Computed values

PBEsol on r²SCAN geometries gives Zr_Ru substitutional defect in amorphous Ru$_{50}$Zr$_{50}$ (averaged over sites) (remark: not checked against measurements; a learned potential made the glass; only 1 site gave a value; sites were chosen for an easy hop of the host's atom) an E$_{m}$ (hop into adjacent Ru vacancy) of 0.91 eV. r²SCAN predicts that an O atom (bonded to 3 In; to 4 In without the defect; 3.70 Å from the defect) at interstitial H (charge -1; as a hydroxyl; nearest metals In at 2.5 Å, In at 2.6 Å, In at 2.7 Å, In at 2.9 Å and In at 3.0 Å) in In$_{2}$O$_{3}$ with an amorphous structure (remark: not checked against measurements; a learned potential made the glass; it may ionize in a larger cell; metals trap two of the electrons, and in HSE06 such forms are almost never as stable as charge +1; without the cell's charged background, about 0.2 eV higher per unit of positive charge; with the core hole its sign may differ) has a ΔE$_{B}$(O 1s, initial state) with respect to the pristine-film O average of -0.11 eV and an O 1s binding energy shift in the initial-state approximation, relative to the same atom without the defect of -0.61 eV. LAK on r²SCAN geometries predicts that an In atom (bonded to 5 O; to 6 O without the defect; 2.23 Å from the defect) at an O vacancy (charge +2; the missing O was bonded to 3 In; nearest metals In at 1.9 Å, In at 2.2 Å, In at 2.5 Å, In at 3.0 Å and In at 3.2 Å) in a-InZnO (In:Zn = 2:1) (remark: such values missed their lab check, which had only other elements; a learned potential made the glass) has a ¹¹⁵In NMR quadrupolar coupling parameter C_Q of 271 MHz. r²SCAN on HSE06 geometries predicts that a B substitutional on C paired with a vanadium substitutional on Si in 4H-carborundum (4H polytype, charge -1, spin 1/2, on the quasi-cubic site of C and the quasi-cubic site of Si, about Cs symmetry, nucleus: Si with 4 C at 1.86 to 1.90 Å, 3.0 Å from the atom with the most spin, mean of 2 alike) (remark: a mean over unlike nuclei or directions; sensitive to the k-mesh; the isotropic part lacks core polarization) has a ²⁹Si isotropic hf coupling (A$_{xx}$ + A$_{yy}$ + A$_{zz}$)/3 of -33.2 MHz and a silicon-29 dipolar hyperfine coupling constant (A∥ − A$_{iso}$)/2 of -1.12 MHz. rev-vdW-DF2 gives an ordered monolayer of the alcohol C18H38O (R-OH → RO* + ½ H2, R = octadecyl) on pristine (111) facet of Pt (3.75 molecules per square nanometre, with 1 in the computational cell) (remark: this kind of calculation missed its lab check; such tilts were far too large) a chain tilt with respect to the substrate normal of 48 °. rev-vdW-DF2//r²SCAN+rVV10 gives the reaction SnCl3* + H* → SnCl2* + HCl(g) (elimination from an adsorbed fragment; the group's Cl leaves with the other site's H) at the two atoms of one dimer (Ge-SnCl3 and Ge-H) on otherwise hydrogen-terminated Ge(001) 2x1 surface (2.56 nm² surface cell) (remark: not checked against measurements; no saddle was found; the path's product lies well above the lowest; the surface rearranged as it relaxed) an activation energy barrier (E$_{a}$) of 1.66 eV. RPBE on r²SCAN geometries predicts that dissolved Li in TiSi [Pnma] (rich limits set by the pure elements or spontaneous vacancies, ignoring other compounds) (remark: not checked against measurements) has a Ti-rich equilibrium activation enthalpy of interstitial diffusion, with its most stable site as the zero of energy of 3.74 eV and a Si-rich equilibrium activation enthalpy of interstitial diffusion, with its most stable site as the zero of energy of 3.80 eV. r²SCAN predicts that an O atom (bonded to 2 Ga and 1 Zn; 2.65 Å from the defect) at an O vacancy (charge 0; the missing O was bonded to 2 Ga and 1 Zn; nearest metals Ga at 1.5 Å, Ga at 1.6 Å, Zn at 2.7 Å, Ga at 3.0 Å and Ga at 3.5 Å) in amorphous InGaZnO_x (In/Ga/Zn molar ratio 1/4/1) (remark: such values missed their lab check; a learned potential made the glass) has a ¹⁷O quadrupole coupling C_Q (eQV_zz/h) of 5.69 MHz and a quadrupolar asymmetry of 0.54. r²SCAN+rVV10 predicts that a surface Hf atom (bonded to 6 O, and to Cl of the adsorbate; 1.1 Å below the adsorbate-free surface's top heavy atom) beside intact adsorbed ZrCl4 on bare monoclinic HfO2(001) (coverage 0.95 per nm²) (remark: the surface is metastable, as it has a lower form; partly dissociated, with a bond stretched by over 18%; a bond of the surface opens) has a shortest Hf-O bond distance of 1.99 angstrom, a largest bonded Hf–O distance of 2.22 angstrom and a Hf–Cl bond length to the adsorbate of 2.94 angstrom. GGA-PBEsol predicts that the band of the bend of OH bonded to three Ti (2 modes per cell) at the reacting site before the step O-H* + SiMe3(NMe2) → O-SiMe3* + HNMe2 on TiN(111) with the next N layer sites fully taken by O and one third of the O capped with H (cell area 0.9 nm²) (remark: not checked against measurements; an idealized termination) has an out-of-plane IR intensity per cell of 0.0 km/mol. r²SCAN+rVV10//rev-vdW-DF2 predicts that the elementary step Ti(CH$_{3}$)Cl$_{3}$(ads) + SiH$_{3}$(ads) → Ti(CH$_{3}$)Cl$_{2}$(ads) + SiH$_{3}$Cl(ads) on Si/Ti-terminated C54 TiSi$_{2}$(131) (a < b < c axis setting) (remark: the same calculation in rev-vdW-DF2 missed its lab check; the barrier may be too low, as DFT didn't follow the whole path) has an activation energy relative to the separately adsorbed reactants of 1.62 eV. optB88-vdW//rev-vdW-DF2 predicts that the reaction HI* → H* + I* on Rh(111) precovered with 9.9 CO per nm² (1.01 nm² cell) (remark: the same calculation in rev-vdW-DF2 missed its lab check on clean surfaces' barriers; the layer rearranges into a higher form than its reference, and a lower one may exist) has an activation barrier relative to the adsorbed reactant of 0.44 eV.